At the ωB97M-V/SMD//B3LYP-D4 level, the second transition state in the aqueous cleavage of the Si-O bond of SiH2(OSiH3)-OSiH3 (a cluster model of hydrogen silsesquioxane) by HF2⁻ (3 further explicit waters, etchant at 1 mol/L, associative path; at this point: Si-O breaks and H transfer) shows a Wiberg bond index of the Si–O bond to the leaving group of 0.38, a central Si atomic charge (IAO) of 1.37 e and a leaving-oxygen IAO charge of -0.92 e.
At the ωB97M-V/SMD//B3LYP-D4 level, the intermediate in the aqueous cleavage of the Si-O bond of Si(OH)3-OHf(OH)3 (a cluster model of a silicate of Hf) by water (3 further explicit waters, in pure water, associative path; at this point: adduct) shows a Wiberg bond index of the Si–O bond to the leaving group of 0.43, a central Si atomic charge (IAO) of 1.87 e and a leaving-oxygen IAO charge of -0.83 e.